Calculated properties

Al2Cd (space group I4/mmm, tetragonal); PBE+D3(BJ); average v_F: 13.40 10⁵ m/s